First-principles data

Mg2AgBiO4 (space group Pmc21) was studied in DFT-PBEsol, where its density of states within about 0.4 eV of the Fermi level equals 0.275 states/eV per atom. Cd2ZnS2Se (space group I-4m2, tetragonal) (-0.5% biaxial strain in the (001) plane) was studied in Stillinger-Weber (force field), where its volume equals 23.7 Å³/atom.